Crystal	Space group	Case	Functional	Remark	Result
Ba₈Sr₆Ir	R-3	substitutional lanthanum on the barium site (La_Ba) (12-fold site), 1 out of 16	HSE06	-	ΔE_sub 0.84 eV
Sc₂CF₂	P-3m1	free-standing 2D crystal, 2 ML	HSE06+D3	-	computed bandgap energy 1.91 eV
ZrPtGa	P-62m	-	PBEsol	-	DOS within ~0.4 eV of E_F 0.364 states/eV per atom
CaAuInGa	C2/m	(100) facet, 10.4 Å thick	LDA	doubtful: it includes the strain energy of another functional's geometry	surface energy per unit area 0.86 J/m2
gadolinium ditelluride	P4/nmm	(100) facet, 8.8 Å thick	PBEsol	-	magnetization M 2.33 μB/atom
Ga3AlB4N8	Cm	neutral Ga vacancy (site 1 of 2), 32-atom cell	Hartree-Fock	-	computed HOMO-LUMO gap 8.549 eV
Ba₂SrS₃	-	(100) surface slab, approximately 11 Å thick, {110} in cubic notation	mBEEF	-	ionization energy 4.09 eV
FeSb₂O₆	-	(100) surface slab, thickness t ≈ 9 Å	PBEsol	-	E_vac − E_F 5.92 eV